Calculated properties

formula & space group & functional & result \\
\hline
Li$_2$ScInO$_4$ & P2/m & r2SCAN shifted to the HSE06 gap & refractive index at 589 nm (nearly perpendicular to the bc plane) 1.89; refractive index at 589 nm (at 3° from c) 1.96; refractive index at 589 nm (along b) 1.98 \\
C10H10Br4Cl2CuN2 & C2/c & r2SCAN+rVV10 shifted to the HSE06 gap & refractive index at 589 nm (along b) 1.85; refractive index at 589 nm (nearly perpendicular to the ab plane) 1.90; refractive index at 589 nm (at 10° from a) 1.99 \\